{"formula": "Pt1 Ti1 Zn1", "sg": "Cmcm", "xc": "r2SCAN meta-GGA", "V_zz(Ti) [×10²¹ V/m²]": -1.50, "η_Q(Ti)": 0.41, "unsigned quadrupole coupling constant (QCC) of Ti [MHz]": 8.98, "Ti NQR frequency ν_NQR (highest line) [MHz]": 1.89, "V_zz(Zn) [×10²¹ V/m²]": 7.75, "η_Q(Zn)": 0.07}